Simulation summary

When C28H14Cl2N4 (space group #2) (ε_biax = +2.25% in the (001) plane) is calculated with vdW-DF2 (remark: doubtful: the gap is so narrow that the bands may be crossed or inverted), the calculated band gap is 0.03 eV. When HfZr2Rh3 (space group #71) ((001) plane strained biaxially by -1.5%, remaining dimensions unchanged) is calculated with r2SCAN, the calculated band gap is 0.00 eV. We ran r2SCAN+D3(BJ) on O (space group #63) (initialized in the P-1 phase) and found that its calculated band gap is 1.27 eV. We ran PBEsol on TiPdCuIn (space group #216) and found that its calculated band gap is 0.00 eV. When SbAl3N2P2 (space group P3m1) is calculated with OFR2, the calculated band gap is 0.00 eV. We ran PBEsol+DMFT on TiWMn (space group #107) and found that its calculated band gap is 0.00 eV. When LiTaS3 (space group #62) is calculated with HSE06, the calculated band gap is 1.31 eV. We ran r2SCAN on LiF2H (space group #166) and found that its calculated band gap is 9.24 eV. When Ni6CuAgGa4 (space group #139) (ε_biax = +3% in the (100) plane) is calculated with HSE06, the calculated band gap is 0.00 eV. We ran rev-vdW-DF2 on TaWS2Se2 (space group Pm) and found that its calculated band gap is 0.00 eV. When Nb2Sn2S7Se (space group #156) is calculated with rVV10, the calculated band gap is 0.00 eV. When Be2SnGeAs4 (space group #82) is calculated with HSE06, the calculated band gap is 1.33 eV. When LaAlSe2 (space group #8) (in the LaGaSe2 lattice) is calculated with HSE06, the calculated band gap is 0.71 eV. When Cd2Sn2SiO8 (space group #12) (at 2.5 GPa) is calculated with BEEF-vdW, the calculated band gap is 1.20 eV. When Ag7Ga (space group #69) is calculated with rev-vdW-DF2, the calculated band gap is 0.00 eV. When VRe3Te8 (space group R-3m) (on the lattice of VMn3Te8) is calculated with HSE06, the calculated band gap is 0.00 eV.